- Ca₂Ni₃O₈ [#12]: r²SCAN+U magnetization M 0.0 Bohr magnetons per atom
- CaHISe [#186]: r²SCAN+rVV10 magnetization M 0.0 Bohr magnetons per atom
- Au₃Pu [#63]: r²SCAN magnetization M 0.0 Bohr magnetons per atom
- hexagonal LiZnSb [P63mc]: HSE06 magnetization M 0.0 Bohr magnetons per atom
- NaScHfO4 [Pmc21]: r²SCAN+rVV10 magnetization M 0.0 Bohr magnetons per atom
- AlFeU [#38]: r²SCAN (remark: the magnetic order is undecided) magnetization M 0.3 Bohr magnetons per atom
- ordered Ge₀.₅Si₀.₅O₂ [#152]: r²SCAN+rVV10 magnetization M 0.0 Bohr magnetons per atom
- As₁₆In₈Mg₄RuSn₃ [#119]: HSEsol magnetization M 0.0 Bohr magnetons per atom